Calculated properties

According to HSE06 + spin-orbit coupling, CaP (P-62m) has a undoped Seebeck coefficient (600 K) of -240 μV/K and a undoped Seebeck coefficient (900 K) of -159 μV/K.
According to HSE06 + spin-orbit coupling, SnPtSe4 (C2/m) has a undoped Seebeck coefficient (600 K) of 164 μV/K and a undoped Seebeck coefficient (900 K) of 115 μV/K.